Simulation summary

With r2SCANh, we obtain for tetragonal Ba8Se5S2 (I4/mmm) a mass that the first step gives off as Se of 25.4 %.

Calculations on orthorhombic ordered GeSe0.75S0.25 (Pmn2_1) with r2SCANh yield a mass that the first step gives off as Se of 42.3 %.